Calculated properties

When a sheet of BiSbSTe2 is calculated with DFT (LDA) (remark: doubtful), the conduction band minimum below the vacuum level is 4.25 eV.
When orthorhombic GaAlIn2P3As (Pmm2) (under 2 GPa) is calculated with DFT-PBE, the distance from In to its farthest first-shell neighbor is 2.609 Å and the volumetric strain is -2.833 %.
We ran DFT (r2SCAN) on monoclinic ordered In0.25Al0.75As (P2/m) (under 2.5 GPa) and found that its distance from As to its farthest first-shell neighbor is 2.797 Å and its volumetric strain is -2.759 %.
We ran SevenNet-l3i5 (machine-learned potential) on infinite-layer CoCaO2 (P4/mmm) (+1.6% strain applied along the [100] axis) and found that its energy difference ΔE with respect to the unstrained lattice is 0.551 meV per atom and its applied uniaxial stress (σ > 0 for tension) is 0.928 GPa.
We ran GFN1-xTB (tight binding) on fluorite-type CoSi2 (-2% equibiaxial strain in (001)) and found that its lowest zone-center optical phonon frequency (negative if imaginary) is 282.0 cm⁻¹.
We ran DFT (r2SCAN) on orthorhombic GeSi2O6 (C222) (-0.5% strain applied along the [001] axis) (remark: doubtful) and found that its directional harmonic mean hole mass ⟨1/mh*⟩⁻¹ is 2.780 mₑ.
We ran DFT-PBE on orthorhombic NiPtCoW (Pmmm) and found that its mean density of states in a window of roughly ±0.2 eV centred on EF is 1.311 states/eV per atom and its average band velocity magnitude at EF is 2.250 10⁵ m/s.
When Er4EuFe2B7 (Cmmm) is calculated with PBE+U, the E_f is -0.01 eV atom⁻¹.
When Hf2WS3Te3 (Cm) is calculated with rev-vdW-DF2, the volume per atom is 23.7 Å³/atom.
We ran DFT-PBEsol on rhombohedral VAgP2 (R-3m) and found that its E_f is -0.23 eV atom⁻¹.
When monoclinic PtZrS4 (P2/m) is calculated with PBE+D3(BJ), the E_f is -0.97 eV atom⁻¹.
When rhombohedral Y2ScLaO6 (R3) (at the lattice parameters of LaScBi2O6) is calculated with DFT-PBE, the mean nearest-neighbour distance is 2.277 Å and the average distance from the Y site to its first coordination shell is 2.348 Å.
We ran DFT-PBE on orthorhombic Co9Fe (Amm2) and found that its volume per atom is 11.0 Å³/atom.
When monoclinic ordered ZnS0.5Se0.5 (Cm) (+0.5% equibiaxial strain in (100)) is calculated with MACE-MPA-0 (machine-learned potential), the volume per atom is 22.1 Å³/atom.
When trigonal Cd3SSe2 (P-3m1) is calculated with SCAN (remark: doubtful: the gap is so narrow that the bands may be crossed or inverted), the calculated minimum direct band gap is 0.614 eV.
We ran DFT (r2SCAN) on cubic CrKCl3 (Pm-3m) and found that its total magnetic moment per atom is 0.80 μ_B/atom.
We ran DFT-PBE on hexagonal Ba2CsAsBr2 (P-6m2) (+1.5% (0001) biaxial strain, out-of-plane dimension fixed) (remark: without LO-TO splitting) and found that its top zone-centre optical mode is 146 cm⁻¹.
When L12 Pt3Ti is calculated with rSCAN, the Poisson's ratio νH in the Hill approximation is 0.305, the longitudinal sound speed in the polycrystalline material is 4.867 km/s, the polycrystalline transverse sound velocity is 2.579 km/s and the Debye temperature ΘD from the average sound velocity is 347.2 K.
When tetragonal PtGeO2 (P4mm) is calculated with DFT-PBE (remark: doubtful), the directional harmonic mean hole mass ⟨1/mh*⟩⁻¹ is 1.230 mₑ.
When GaP (F-43m) is measured, the electron mass is 0.25 m_e (n-type, cyclotron mass, B along [100], pulsed-field cyclotron resonance). We ran DFT (r2SCAN) on wurtzite GaP (P63mc) (+1.5% biaxial strain in the (0001) plane) and found that its electron effective mass is 0.18 mₑ.
When tetragonal Pb2CGe (P-4m2) is calculated with DFT (r2SCAN) (remark: doubtful), the average band velocity magnitude at EF is 4.737 10⁵ m/s.
When tetragonal GaSc2N3 (I4/mmm) (-2.4% strain applied along the [001] axis) is calculated with DFT-PBEsol, the average lateral strain is 0.745 %.
We ran PW91 on a two-dimensional (2D) nanosheet of ordered WSe0.5Te1.5 (remark: doubtful) and found that its conduction band minimum below the vacuum level is 3.66 eV.
We ran PBE+D3(BJ) on TaTiSe4 (P-3m1) and found that its crystallographic density Dx is 7.111 g/cm^3, its mean nearest-neighbour distance is 2.577 Å, its lattice constant a is 3.437 Å, its unit-cell edge length c is 24.86 Å and its average of the 6 shortest interatomic distances from the Ti site is 2.557 Å.
When orthorhombic ordered Cu2S0.5Se0.5 (Amm2) is calculated with SevenNet-l3i5 (machine-learned potential), the volume per atom is 17.5 Å³/atom.
We ran vdW-DF2 on orthorhombic VHfN2 (Ama2) and found that its mean density of states in a window of roughly ±0.4 eV centred on EF is 0.485 states/eV per atom, its spin polarization near the Fermi level is 3.29 % and its maximum local spin moment is 0.838 μ_B.
When Sb2Sn2O7 (Fd-3m) is calculated with MACE-MPA-0 (machine-learned potential), the incompressibility is 149 GPa.
When tetragonal MgO2 (P42/mnm) is calculated with PW91 (remark: doubtful: it includes the strain energy of another functional's geometry), the energy per atom referenced to the R-3m structure is 779.1 meV per atom.
When orthorhombic PbSiGe2 (Ima2) (atomic ordering with C2 symmetry) is calculated with DFT (r2SCAN) (remark: doubtful: it includes the strain energy of another functional's geometry), the E_f is 0.22 eV atom⁻¹.
When monoclinic ordered Sn0.5Si0.5O2 (Pc) (+3% equibiaxial strain in (001)) is calculated with HSE06@PBE, the calculated minimum direct band gap is 5.164 eV.
When InAl2P3 (Cmc21) (-0.75% biaxial strain in the (001) plane) is calculated with DFT-PBE, the distance from Al to its farthest first-shell neighbor is 2.394 Å and the out-of-plane strain normal to (001) is 0.368 %.
In the lab, unstrained MgF2 (rutile, P42/mnm) shows an electronic permittivity of 1.9. When rutile MgF2 (P42/mnm) (-4.5% uniaxial deformation along [100], cell otherwise fixed) is calculated with DFT-PBEsol, the lowest zone-center optical phonon frequency (negative if imaginary) is 73.21 cm⁻¹ and the average electronic part of the relative permittivity is 2.011.